Crystal & System & Theory & Remark & O 1s XPS binding energy shift (initial-state approximation) referenced to the mean of all O sites in the defect-free film [eV] & Initial-state O 1s core-level binding energy shift relative to the same atom in the defect-free structure [eV] \\
\hline
low-density a-InGaZnO$_4$ (ρ = 5.24 g/cm³) & O atom (bonded to 2 In and 2 Ga; to 2 In and 1 Ga without the defect; 2.61 Å from the defect) at an O vacancy holding one H (charge -1; as H on metal; the missing O was bonded to 1 In, 1 Ga and 1 Zn; nearest metals Ga at 1.7 Å, Zn at 1.9 Å, Zn at 2.9 Å, In at 3.2 Å and In at 3.6 Å) & r2SCAN meta-GGA & not checked against measurements; a learned potential made the glass; it may ionize in a larger cell; metals trap two of the electrons, and in HSE06 such forms are almost never as stable as charge +1; without the cell's charged background, about 0.2 eV higher per unit of positive charge; with the core hole its sign may differ & -0.22 & -0.09 \\
amorphous In-Ga-Zn oxide (In:Ga:Zn = 1:1:4) & O atom (bonded to 1 In, 1 Ga and 2 Zn; 2.78 Å from the defect) at an O vacancy (charge 0; the missing O was bonded to 1 In, 1 Ga and 1 Zn; nearest metals In at 1.1 Å, Zn at 1.8 Å, Ga at 2.9 Å, Zn at 3.1 Å and Zn at 3.3 Å) & r2SCAN meta-GGA & not checked against measurements; a learned potential made the glass; with the core hole its sign may differ & 0.63 & -0.06 \\
amorphous oxide with a metal composition of In:Ga:Zn = 2:1:1 & O atom (bonded to 2 In, 1 Ga and 1 Zn; 3.32 Å from the defect) at an O vacancy (charge 0; the missing O was bonded to 1 In and 2 Ga; nearest metals Ga at 1.6 Å, Ga at 1.6 Å, In at 2.1 Å, Zn at 3.2 Å and In at 3.2 Å) & r2SCAN meta-GGA & not checked against measurements; a learned potential made the glass; with the core hole its sign may differ & -0.04 & 0.06 \\
amorphous Ga-Zn oxide (Ga:Zn = 1:1) & O atom (bonded to 1 Ga and 3 Zn; 2.85 Å from the defect) at interstitial H (charge -1; as a hydroxyl; nearest metals Ga at 2.3 Å, Zn at 2.5 Å, Zn at 2.8 Å, Zn at 2.9 Å and Zn at 3.0 Å) & r2SCAN meta-GGA & not checked against measurements; a learned potential made the glass; metals trap two of the electrons, and in HSE06 such forms are almost never as stable as charge +1; includes a lasting rearrangement of the glass; without the cell's charged background, about 0.2 eV higher per unit of positive charge; with the core hole its sign may differ & 0.00 & 0.21 \\
amorphous In-Ga-O with In:Ga = 1:1 & O atom (bonded to 1 In and 2 Ga; 2.74 Å from the defect) (the higher in shift of 2 such) at an O vacancy (charge 0; the missing O was bonded to 1 In and 2 Ga; nearest metals Ga at 1.5 Å, Ga at 1.6 Å, In at 2.3 Å, In at 3.5 Å and Ga at 3.6 Å) & r2SCAN meta-GGA & not checked against measurements; a learned potential made the glass; includes a lasting rearrangement of the glass; with the core hole its sign may differ & 0.44 & -0.01 \\